{"formula": "a single Cu adatom on two layers of pseudomorphic W on Ta(110)", "xc": "transition-state theory on r²SCAN+rVV10", "remark": "not checked against measurements; the added element's arrangement is assumed", "rate per path of hopping in the easiest direction (25 °C) [s⁻¹]": 380000, "rate per path of hopping in the easiest direction (100 °C) [s⁻¹]": 6.9e+06, "rate per path of hopping in the easiest direction (250 °C) [s⁻¹]": 1.9e+08, "rate per path of hopping in the easiest direction (400 °C) [s⁻¹]": 1.2e+09}
{"formula": "isolated Mo⁰–Xe⁰ atom pair", "case": "lowest electronic state found, spin-unrestricted", "xc": "scalar-relativistic MP2", "remark": "unlike r2SCAN's", "net number of unpaired spins (0.4 Å apart)": 4, "net number of unpaired spins (0.6 Å apart)": 0.00, "net number of unpaired spins (1.3 Å apart)": 0.00, "net number of unpaired spins (1.4 Å apart)": 0.00}
{"formula": "the reaction CH3CH2CH2* → CH3CHCH2* + H* on Si-terminated CoSi2(111)", "xc": "rev-vdW-DF2", "C-H distance in the transition state (breaking bond) [Å]": 1.70, "magnitude of the transition state's imaginary frequency (rigid slab) [cm-1]": 353, "net Bader charge on the adsorbate in the transition state [e]": -0.36, "zero-point correction to the forward barrier [eV]": -0.19}
{"formula": "wurtzite AlN alloyed with Nd at 8.33% of the cation sites", "case": "stress-free, one quasi-random Al44Nd4N48 cell", "xc": "r²SCAN+rVV10", "static permittivity perpendicular to c (at fixed strain)": 8.92, "static permittivity along c (at fixed strain)": 10.64}
{"formula": "bare Cu(111)", "case": "reaction FC6H4NH2 → C6H5FN* + H* (by N-H scission), 0.88 nm² cell, gas at 10 Pa", "xc": "transition-state theory on r²SCAN+rVV10", "remark": "this method missed its lab check on sticking probabilities", "Arrhenius activation energy of the reaction from the adsorbed state (250 °C) [eV]": 1.24, "log10 of the prefactor of the reaction from the adsorbed state in s⁻¹ (250 °C)": 13.1, "log10 of the rate constant of the reaction from the adsorbed state in s⁻¹ (250 °C)": 1.2, "log10 of the reverse rate constant in s⁻¹ (250 °C)": 3.8, "log10 of the reaction probability per collision (250 °C)": -5.9}
{"formula": "cubic nickel disilicide (NiSi2)", "sg": "#225", "case": "Ni vacancy", "xc": "DFT-PBEsol", "remark": "the same calculation in r2SCAN missed its lab check on diffusion in compounds; which defect holds an off-stoichiometry is unsure", "effective formation energy (stoichiometric crystal at 300 °C) [eV]": 0.86}
{"formula": "aluminum nitride (AlN)", "case": "Ni atom occupying an Al lattice site, net spin 2 μB at charge -1 and 1 μB at charge -2", "xc": "DD-r²SCAN", "remark": "such values missed their lab check", "vertical emission energy if radiative (electron capture at charge -1) [eV]": 0.37, "vertical photoionization energy (electron release from charge -2) [eV]": 1.70, "vertical emission energy if radiative (hole capture at charge -2) [eV]": 4.95, "vertical photoionization energy (hole release from charge -1) [eV]": 6.28}
{"formula": "Si40C44H60 model of a-SiC:H at 42 at% H", "case": "reaction Si-CH3 + HF → Si-F + CH4 of one molecule with one Si-CH3 bond, at one 1.89 Å bond picked for a low product, with the attacked Si bonded to 4 C, and the leaving C to 3 H and 1 Si at angles of 104°, 109° and 122° to the bond", "xc": "transition-state theory on r²SCAN+rVV10", "remark": "not checked against measurements; the glass is a bond-switching model; no tunnelling or back reaction", "log10 of the prefactor in s⁻¹ (including the zero-point term, 25 °C)": 13.3, "log10 of the rate constant in s⁻¹ (once the molecule is beside the bond, 400 °C)": -1.5, "log10 of the rate per bond in s⁻¹ (in equilibrium with the gas at 1 bar, 400 °C)": -4.8, "log10 of the prefactor in s⁻¹ (including the zero-point term, 400 °C)": 12.5, "log10 of the rate constant in s⁻¹ (once the molecule is beside the bond, 900 °C)": 4.2, "log10 of the rate per bond in s⁻¹ (in equilibrium with the gas at 1 bar, 900 °C)": -0.2}